{"formula": "Ga6N5P", "sg": "P31m", "xc": "r2SCAN0", "computed band gap [eV]": 3.45}